*MoF5 → *MoF4 + *F over Mo(321); r2SCAN+rVV10//rev-vdW-DF2 (remark: the same calculation in rev-vdW-DF2 missed its lab check; it probably has a faster way to split); forward activation barrier from the adsorbed reactant 0.01 eV; transition-state energy referenced to the vapor-phase reactant -5.24 eV
*NBN → *BN + *N over Ru(10-15); optB88-vdW//rev-vdW-DF2 (remark: the same calculation in rev-vdW-DF2 missed its lab check; the barrier may be too low, as DFT didn't follow the whole path); forward activation barrier from the adsorbed reactant 1.18 eV